With HSE06+D3, we obtain for TiPt2S3Se3 (P3m1) (ε_biax = +0.8% in the (0001) plane) a computed VBM–CBM gap of 0.72 eV.
With Tersoff (force field), we obtain for Si2C3 (C2/m) (+2% uniaxial strain along [100]) (remark: doubtful: it relaxed to a cell whose proportions differ from the given one's by over 8%) a strain energy of 6.958 meV per atom and a σ (uniaxial, tension positive) of 9.607 GPa.